Calculated properties

When the Zr_{Ta} defect in TaWMoP3 (space group R3) (substitution level 1/4) is calculated with DFT-LDA, the near-Fermi-level density of states (DOS, window half-width ≈ 0.4 eV) is 0.452 states/eV per atom.
When AgAl7 (space group Fm-3m) is calculated with HSE06 hybrid DFT, the near-Fermi-level density of states (DOS, window half-width ≈ 0.4 eV) is 0.301 states/eV per atom.
When the V_{F}⁰ defect (site 1 of 2) in Sr6N2OF3 (space group C2/m) (36-atom simulation cell) is calculated with HSE06 hybrid DFT, the near-Fermi-level density of states (DOS, window half-width ≈ 0.4 eV) is 0.231 states/eV per atom.
We ran r2SCAN meta-GGA on B substituting for Se in rock-salt ScSe (space group Fm-3m) (1 in 16) and found that its near-Fermi-level density of states (DOS, window half-width ≈ 0.4 eV) is 0.584 states/eV per atom.